Crystal  Space group  System  Functional  Remark  Result
TiMo2Cu  P4mm  -  DFT (LDA)  -  electronic DOS in a window of about ±0.2 eV centered on the Fermi energy 0.881 states/eV per atom; Fermi velocity averaged over the Fermi surface 2.582 10⁵ m/s
Mo2TaSi2C5  P3m1  -  revTPSS  -  electronic DOS in a window of about ±0.2 eV centered on the Fermi energy 0.461 states/eV per atom
Ga6PdBa  P4/mmm  (001) plane strained biaxially by +2%  DFT-PBEsol  -  electronic DOS in a window of about ±0.2 eV centered on the Fermi energy 0.370 states/eV per atom; E_strained − E_unstrained 5.193 meV/atom; ⟨σ∥⟩ (tension positive) 2.166 GPa
MnCoAl  I4mm  -  DFT-r2SCAN  doubtful: it relaxed to a cell whose proportions differ from the given one's by over 8%  electronic DOS in a window of about ±0.2 eV centered on the Fermi energy 0.180 states/eV per atom; Fermi velocity averaged over the Fermi surface 8.680 10⁵ m/s; near-EF spin polarization 91.18 %; maximum atom-resolved spin moment 3.629 μB; orbital part of the moment on the most strongly magnetic element 0.016 μB
NbVSSe3  P3m1  -  rev-vdW-DF2  -  electronic DOS in a window of about ±0.2 eV centered on the Fermi energy 0.644 states/eV per atom; near-EF spin polarization -2.36 %; maximum atom-resolved spin moment 0.468 μB
AlNi2B2  Cmmm  -  DFT (LDA)  -  electronic DOS in a window of about ±0.2 eV centered on the Fermi energy 0.238 states/eV per atom
Pt2TiS2Se4  P3m1  under 1 GPa pressure  DFT (LDA)  -  electronic DOS in a window of about ±0.2 eV centered on the Fermi energy 0.295 states/eV per atom
Ga3LiCa  I-4m2  -1.5% [100] uniaxial strain  DFT-PBEsol  -  electronic DOS in a window of about ±0.2 eV centered on the Fermi energy 0.364 states/eV per atom; E_strained − E_unstrained 1.033 meV/atom; stress along the uniaxial loading direction (positive for tension) -1.117 GPa